DFT results

DFT (PBEsol) gives AsRuTa (space group F-43m) a static dielectric constant κ of 31.0. r2SCAN meta-GGA predicts that O6Sr2VY (space group P2_1/c) has a static dielectric constant κ of 73.2. Experiment gives B3BiO6 (C2) a static permittivity of 13.8 (α, single crystal, 298 K, component eps33, constant stress). r2SCAN meta-GGA gives alpha-B3BiO6 (space group C2) a static dielectric constant κ of 8.6. r2SCAN meta-GGA predicts that Mn2MoP12 (space group C2/c) has a static dielectric constant κ of 26.1. r2SCAN+rVV10 gives CaPd2I6 (space group C2/m) a static dielectric constant κ of 9.3. r2SCAN+rVV10 predicts that AgLiTe (space group P4/nmm) has a static dielectric constant κ of 19.2. In the lab, OPb (P4/nmm) shows a static permittivity of 25.9 (tetragonal). r2SCAN meta-GGA gives OPb (space group P4/nmm) a static dielectric constant κ of 14.9. r2SCAN+rVV10 gives Cl2O3PoZn2 (space group P2_1/m) a static dielectric constant κ of 14.9. r2SCAN meta-GGA predicts that double perovskite Ba2ScTaO6 (space group Fm-3m) has a static dielectric constant κ of 38.4. r2SCAN meta-GGA gives AlCsO8Se2 (space group P-3) a static dielectric constant κ of 6.1. In experiments on BLaO3 (Pnma), the static permittivity is 12.5 (ceramic, at microwave frequency). r2SCAN meta-GGA predicts that BLaO3 (space group R3m) has a static dielectric constant κ of 16.2. r2SCAN+rVV10 gives BiCl3Cs2F2 (space group Cmcm) a static dielectric constant κ of 11.1.